DFT results

| Crystal | Symmetry | Method | Result |
|---|---|---|---|
| orthorhombic Ba(IO$_3$)(NO$_3$) | Pmn2$_1$, orthorhombic | r2SCAN+rVV10 | density 4.00 g/cm³; energy above competing phases 73 meV/atom; cohesive energy 3.98 eV/atom |
| tetragonal SrCuZnH | P4/nmm, tetragonal | r2SCAN | density 4.80 g/cm³; cohesive energy 2.64 eV/atom; states at Fermi level 0.345 per eV per atom |